First-principles data

Formula  System  Functional  Remark  Result
H2* dissociation to 2 H* on Ru(0001) pre-covered with 11.8 F atoms/nm²  periodic surface cell of 1.02 square nanometres  harmonic transition-state theory on RPBE//rev-vdW-DF2  -  log10 of the forward rate coefficient in s⁻¹ at 200 °C 0.2; log10 of the forward rate coefficient in s⁻¹ at 300 °C 1.9; log10 of the forward rate coefficient in s⁻¹ at 400 °C 3.0; log10 of the reverse rate constant in s⁻¹ at 300 °C, per site at unit coverages 5.1; common logarithm of the reaction probability per surface collision from the gas phase at 300 °C, layer blocking not included -10.7
decomposition of surface-bound RhF6 to surface-bound RhF5 and F on Rh(111) with 11.9 coadsorbed Al atoms per nm²  periodic surface cell of 1.01 square nanometres  harmonic transition-state theory on rev-vdW-DF2  this method missed its lab check on clean surfaces' barriers; it may split as it lands; the search may have missed a lower arrangement of the layer; may be too fast, as any rise to the separated fragments isn't counted; further bonds break past the saddle  log10 of the forward rate coefficient in s⁻¹ at 200 °C 12.0; log10 of the forward rate coefficient in s⁻¹ at 300 °C 12.1; log10 of the forward rate coefficient in s⁻¹ at 400 °C 12.1
reaction MoCp2Cl2* + H* → MoCpCl2* + CpH* on Mo(110)  -  harmonic transition-state theory on r2SCAN+rVV10//rev-vdW-DF2  the same calculation in rev-vdW-DF2 missed its lab check on barriers; the barrier may be far too high, as the path may not begin at the reactant's lowest pose; only an estimate, as no saddle converged; further bonds break past the saddle  log10 k_fwd (s⁻¹ per site, unit coverages) at 200 °C 2.2; log10 k_fwd (s⁻¹ per site, unit coverages) at 300 °C 4.1; log10 k_fwd (s⁻¹ per site, unit coverages) at 400 °C 5.4; log10 of the reverse rate constant in s⁻¹ at 300 °C, per site at unit coverages -16.1
decomposition of adsorbed SiH(CH3)3 to adsorbed SiH(CH3)2 and adsorbed CH3 on Ir(111) with 7.8 preadsorbed Cl atoms per nm²  periodic surface cell of 1.03 square nanometres  harmonic transition-state theory on optB88-vdW//rev-vdW-DF2  the same calculation in rev-vdW-DF2 missed its lab check on clean surfaces' barriers; the saddle has no imaginary mode on a rigid slab; the layer rearranges into a higher form than its reference, and a lower one may exist; the search may have missed a lower arrangement of the layer; the saddle is mainly another motion than the bond's breaking; may be too fast, as any rise to the separated fragments isn't counted  log10 of the forward rate coefficient in s⁻¹ at 200 °C -17.3; log10 of the forward rate coefficient in s⁻¹ at 300 °C -12.5; log10 of the forward rate coefficient in s⁻¹ at 400 °C -9.1; common logarithm of the reaction probability per surface collision from the gas phase at 300 °C, layer blocking not included -24.5